Calculated properties

crystal & space group & method & remark & result \\
\hline
KScSn$_{2}$O$_{6}$ & Pmm2, no. 25 & GLLB-SC & - & electron band mass 0.37 m0 \\
InVSi$_{2}$S$_{2}$ & P4mm, no. 99 & SevenNet-l3i5 (machine-learned potential) & doubtful: it relaxed to a cell whose proportions differ from the given one's by over 8% & lowest ω$_{opt}$(Γ) (< 0 if imaginary) -77.28 cm^-1 \\